The intrinsic SF on (111) in carborundum in #216 (at a hole carrier density nh of 10×10^20 cm^-3) was studied in LDA on r2SCAN geometries (remark: not checked against measurements), where its fault energy equals -8.4 mJ/m².
Within PBEsol on r2SCAN geometries, the (10-10) IDB* in gallium monophosphide in #186 (remark: not checked against measurements) is found to have a fault energy of 240 mJ/m².